DFT results

fluorinated monoclinic HfO2 (001) slab, 7.6 bridging F per nm², 5.7 O per nm² replaced by 2 F each, simulation cell with a 1.05 nm² cross-section parallel to the surface by r2SCAN+rVV10 (remark: from a provisional projection; the starting surface has a lower form) => average ICOHP of intact back bonds to F and O before modification, for surface Hf that bonds to 2 added F -4.05 eV, ICOHP_avg of unbroken back bonds to F and O (modified surface, surface Hf bonded to 2 added F) -4.27 eV
fluorinated monoclinic ZrO2(001) carrying 7.5 μ-F per nm², after 7.5 HF per nm² have adsorbed, simulation cell with a 1.07 nm² cross-section parallel to the surface by r2SCAN+rVV10 (remark: a rebuilt layer, which a real surface needn't reach; from a provisional projection) => average ICOHP of intact back bonds to F and O before modification, for surface Zr that bonds to 1 added F -4.00 eV, ICOHP_avg of unbroken back bonds to F and O (modified surface, surface Zr bonded to 1 added F) -3.67 eV
fluorinated wurtzite-type ZnO(10-10) (restructured, F-bearing) after a surface HF uptake of 6.0 molecules/nm², simulation cell with a 1.34 nm² cross-section parallel to the surface by r2SCAN+rVV10 (remark: a rebuilt layer, which a real surface needn't reach; from a provisional projection) => average ICOHP of intact back bonds to F and O before modification, for surface Zn that bonds to 1 added F -1.55 eV, ICOHP_avg of unbroken back bonds to F and O (modified surface, surface Zn bonded to 1 added F) -1.43 eV
rearranged form of fluorinated rutile TiO2(110), with terminal F and bridging F, after replacing 5.2 O per nm² by 2 F each, simulation cell with a 1.15 nm² cross-section parallel to the surface by r2SCAN+rVV10 (remark: a rebuilt layer, which a real surface needn't reach; from a provisional projection; sensitive to the slab's thickness) => average ICOHP of intact back bonds to F and O before modification, for surface Ti that bonds to 1 added F -4.01 eV, ICOHP_avg of unbroken back bonds to F and O (modified surface, surface Ti bonded to 1 added F) -4.35 eV